Computed values

| Compound | Theory | Separation work [J/m²] | Minimum interfacial distance [Å] | Φ(film) − Φ(substrate) [eV] |
|---|---|---|---|---|
| Pm-3m BaMoO3(111) on Fm-3m Au(111) | r²SCAN+rVV10 | 2.40 | 2.75 | -1.26 |